Simulation summary

Task: estimate the rev-vdW-DF2 result for HCOO* on Rh(100).
Answer: net Bader charge on the adsorbate -0.53 e, work function change on adsorption (one adsorbate per 1.16 nm²) -0.25 eV and highest harmonic wavenumber of the adsorbate 2946 cm-1